First-principles data

RPBE on rescaled rev-vdW-DF2 geometries predicts that the Pt_Ti defect 1.8 Å beneath the Si-terminated (111) surface of C54-TiSi2 (indexed with a < b < c) (remark: the same calculation in rev-vdW-DF2 missed its lab check on pure metals; the clean surface is partly reconstructed) has a substitution energy (Pt taken from solid Pt, Ti returned to solid Ti) of 0.99 eV and a segregation energy (from the like site 4.7 Å deep, negative if this site is favored) of -0.34 eV.